Simulation summary

Bi_4 on Si(100)-(2×1) fully terminated by H at one H per dimer atom (lowest form found, unreacted with the surface) was studied in r2SCAN+rVV10 (remark: this method missed its lab check), where its binding energy per atom relative to free atoms (positive = bound) equals 2.08 eV and its E_2 + E_2 − EN (adsorbed clusters, N the total number of atoms) equals 3.21 eV.
Within r2SCAN+rVV10, Co_5 cluster on the clean m-HfO₂(1̄11) surface (lowest form found, unreacted with the surface) (remark: this method missed its lab check) is found to have a binding energy per atom relative to free atoms (positive = bound) of 3.18 eV and an E_3 + E_2 − EN (adsorbed clusters, N the total number of atoms) of 1.49 eV.